DFT results

According to DFT (r2SCAN), the Al(In)^0 defect in tetragonal Sc3InAl2Sb6 (P4mm) (calculated in a cell of 48 atoms) has a DOS within ~0.4 eV of EF of 0.382 states/eV per atom.